Calculations on CdSiAsP (Cc) with r2SCAN+rVV10 yield a calculated VBM–CBM gap of 1.39 eV.